Simulation summary

Ce2Sm2C2Br2Cl3 in C2/m was studied in r2SCAN+rVV10, where its site moments without the 4f moments of Sm (Ce) equals 0.97 μB.